DFT results

CO2 on unpassivated NiAl(110), coverage 1.08 per nm², reacted: split into O (on Al and Ni) and CO (on Ni), 1 C-O bond opened
functional: r2SCAN+rVV10
remark: this method missed its lab check; other products may be lower
reactive adsorption energy E_ads vs. gas-phase adsorbate (more negative = stronger binding): -1.54 eV

cubic Cu (Fm-3m), Cr_Cu at the unstable stacking fault along the 1/6[11-2] slip path on (111)
functional: RPBE on r2SCAN geometries
remark: not checked against measurements
E_seg at the site nearest the fault plane, negative for binding: -0.020 eV

the gas-phase dissociation PH(NMe2) → P(NMe2) + H
functional: B2GP-PLYP-D3(BJ)//ωB97X-D3(BJ)
remark: not checked against measurements
BDE at 0 K: 3.12 eV

a Ga dangling bond (backed by two As and one O) near the interface of Al2O3 on Ga-terminated GaAs(001), 0.5 Å into the GaAs from interface 2, the lower cation-terminated (001) face of GaAs against Al2O3, total charge 0, reaction: Ga• + H2O → Ga-OH + H
functional: HSE
remark: one path at one site in one model; the released atom ends up bonded, not free; the products have a lower arrangement; not checked against measurements
final-state energy relative to the isolated neutral dangling bond and gas-phase H2O: 0.20 eV

SiO2 (amorphous) on Ga2O3(010) (β phase), model's 20 Ga atoms bonded to six O in the β-Ga2O3 in a stack
functional: PBEsol on HSE06 geometries
remark: atoms' shifts narrowly missed their lab check; one small model of the interface
mean initial-state Ga 2p binding-energy shift (relative to the mean line inside the β-Ga2O3): -0.19 eV
lowest initial-state Ga 2p binding-energy shift (relative to the mean line inside the β-Ga2O3): -0.94 eV
highest initial-state Ga 2p binding-energy shift (relative to the mean line inside the β-Ga2O3): 0.02 eV

cyclo[CH2CH2CH2CH2CH2CH2CHCH]* → cyclo[CH2CH2CH2CHCH2CH2CHCH]* + H* on Ru(0001)
functional: rev-vdW-DF2
d(C–H) at the transition state for the bond being cleaved: 1.66 Å
ν‡ (magnitude of the imaginary frequency, fixed slab): 652 cm^-1
net atomic Bader charges summed over the adsorbate in the transition state: -0.47 e
ZPE correction to the forward barrier: -0.23 eV

electron-impact ion-pair formation from gas-phase OsOF3 giving OsF3⁺ and O⁻
functional: r2SCAN-D4//ωB97X-D3(BJ)
remark: not checked against measurements
0 K thermochemical threshold energy: 13.79 eV

Ne + S system (two neutral atoms in free space), lowest electronic state found, classical scattering, repulsive part of the potential, vs. center-of-mass energy
functional: scalar-relativistic PBE0
remark: not checked against measurements
momentum-transport cross section for collisions at 100 eV: 2.22 Å²
momentum-transport cross section for collisions at 300 eV: 1.29 Å²
momentum-transport cross section for collisions at 1000 eV: 0.574 Å²
momentum-transport cross section for collisions at 3000 eV: 0.228 Å²

amorphous In-Ga-Zn-O (In:Ga:Zn = 1:1:2), O atom (neighbours Zn at 1.90 Å (which has 4 O), Zn at 1.96 Å (4 O), In at 2.10 Å (5 O), Zn at 2.13 Å (4 O); 2.4 Å from the defect) at interstitial H (charge 0; as H on metal; nearest metals Zn at 1.7 Å, In at 2.2 Å, Zn at 2.4 Å, Zn at 2.6 Å and Zn at 3.2 Å)
functional: r²SCAN
remark: a learned potential made the glass; the structure isn't a minimum in HSE06; this form is never the stable one in HSE06
s-like net spin within the atom's PAW radius: 0.006 electrons
np↑ − np↓ within the atomic PAW sphere: 0.104 electrons

gaseous Zr(OMe)2, name: dimethoxozirconium
functional: ωB97M-V//ωB97X-D3(BJ)
remark: not checked against measurements
first VDE of the corresponding monoanion: 0.77 eV

gaseous SiI(NMe2)2⁺, singlet, cation of: bis(dimethylamido)iodosilicon
functional: ωB97X-D3(BJ)
zero-point energy EZP: 4.638 eV

cubic Ag (Fm-3m), Mn_Ag
functional: r²SCAN
local moment of the impurity atom: 4.4 Bohr magnetons
defect-induced change in total magnetic moment: 4.5 Bohr magnetons

polar orthorhombic (Pca21) ZrO2 with La on 6.25% of the cation sites and Nb on 6.25% of the cation sites, (001) film at 0% biaxial strain, one quasi-random Zr28La2Nb2O64 cell
functional: r2SCAN+rVV10
mean BEC of La: 4.36 e
mean BEC of Zr: 5.40 e
mean BEC of Nb: 6.27 e
mean BEC of O: -2.70 e

Ta vacancy on Al/Ta-terminated D022 Al3Ta(112), surface reconstruction not considered
functional: r²SCAN
remark: not checked against measurements; uses lower magnetic states in which it wasn't relaxed
E_form^eff (T = 300 °C, vs. bulk crystal at exact stoichiometry): 0.22 eV

amorphous In-Ga-Zn-O (In:Ga:Zn = 10:1:1), In atom (bonded to 5 O; 3.81 Å from the defect) at an O vacancy holding one H (charge +1; as H on metal; the missing O was bonded to 3 In; nearest metals In at 2.1 Å, In at 2.2 Å, In at 2.3 Å, In at 3.5 Å and In at 3.8 Å)
functional: LAK on r2SCAN geometries
remark: such values missed their lab check, which had only other elements; a learned potential made the glass
¹¹⁵In quadrupolar coupling constant C_Q: 207 MHz

bare W(110) surface versus an amorphous Si3N4 surface with 4.3 NH2 per nm² and 4.3 NH per nm², initial uptake of tricarbonyl(cycloheptatriene)molybdenum after the inhibitor bis(dimethylamino)dimethylsilane (100 Pa; a full layer wherever it stays), precursor pressure at the surface 10 Pa
functional: transition-state theory on optB88-vdW//r2SCAN+rVV10 (no better than guessing on published processes)
remark: r2SCAN+rVV10 missed its lab check on sticking probabilities; first steps on ideal surfaces, not a film's selectivity; one patch of a glass that a learned potential made; the slab has a lower form; this approach missed its lab check on selectivity; uptake on W(110) is rough
log10 of the uptake rate ratio of W(110) to Si3N4 at 150 °C: -5.6
log10 of the uptake rate ratio of W(110) to Si3N4 at 250 °C: -5.2
log10 of the uptake rate ratio of W(110) to Si3N4 at 350 °C: -4.9